mBEEF predicts that a substitutional Ga impurity at the Cd site (Ga(Cd)) (site 1 of 4) in Mg3Cd4S6Se [Cm, #8] (substitution level 1/8) has a calculated max. energy gap near EF of 2.273 eV and a calculated highest occupied to lowest unoccupied eigenvalue gap of 0.000 eV.

DFT (PBEsol) predicts that a neutral Y vacancy (14-fold site) in Y3Au2Ag [P4/mmm] (24-atom cell, from the pure elements) has a defect formation enthalpy ΔHf of 2.45 eV.

DFT (PBEsol) gives the (11-20) surface of TiAuAl [P-6m2, #187] (10.9 Å thick film) a surface formation energy of 1.84 J/m^2.

DFT (PBEsol) predicts that WCr2 [P63/mmc, #194] has a lowest zone-center optical phonon frequency (negative if imaginary) of 67.56 cm⁻¹.

SOGGA gives the (010) surface of AgCuAl [P21/m, #11] (11.0 Å thick film) (remark: doubtful: it includes the strain energy of another functional's geometry) a surface formation energy of 1.27 J/m^2.

DFT (r2SCAN) predicts that a substitutional O impurity at the Br site (O(Br)) in Ca4N2BrI [R-3m, #166] (substitution level 1/4) (remark: doubtful: the moment doesn't fit the electron count, so bands are partly filled on this k-mesh) has a net magnetic moment of the simulation cell (spin only) of 0.799 μB and a largest single-site spin moment (m_max) of 0.527 μB.

rVV10 gives VMo2NbS8 [Cm, #8] a N(E) within ~0.4 eV of EF of 0.575 states/eV per atom.

DFT (PBEsol) predicts that the (110) surface of Ir7Rh3 [C2/m, #12] (11.0 Å thick film) has an E_vac − EF of 5.41 eV.

DFT (PBEsol) predicts that the (11-20) surface of HfTeH2 [R3m, #160] (10.6 Å thick film) has a CBM depth below vacuum of 3.77 eV.

hybrid DFT (HSE06) predicts that the (100) surface of Hg2ZnS3 [Cmc21, #36] (6.0 Å thick film) has an ionization energy of 6.40 eV.

MACE-MPA-0 (machine-learned potential) predicts that Y5Ru4Ni [P4/mmm, #123] has a mean atomic volume of 19.9 Å³/atom.

PBEsol+DMFT gives LiRhS2 [P-3m1, #164] a maximum dynamically screened moment of a d shell in the paramagnetic state of 0.000 μB and a largest instantaneous d-electron local moment of 1.160 μB.

DFT (r2SCAN) predicts that a substitutional K impurity at the Ra site (K(Ra)) in RaSrHfSnO6 [F-43m, #216] (substitution level 1/4) has a lattice constant a of 8.264 Å, a mean distance between the dopant and its 12 nearest neighbours of 2.938 Å and a volume change per atom of -0.673 %.

DFT (PBEsol) gives a substitutional Te impurity at the B site (Te(B)) in Ga3BAs4 [P1, #1] (substitution level 1/4) a net magnetic moment of the simulation cell (spin only) of 0.994 μB and a largest single-site spin moment (m_max) of 0.182 μB.

r²SCAN+SOC predicts that L10 AuCu [P4/mmm, #123] has a N(E) within ~0.4 eV of EF of 0.273 states/eV per atom.

DFT (LDA) predicts that a neutral O interstitial in Sc2Pt3Al [R-3m] (24-atom cell, from the pure elements) (remark: doubtful: it includes the strain energy of another functional's geometry) has a defect formation enthalpy ΔHf of -3.74 eV.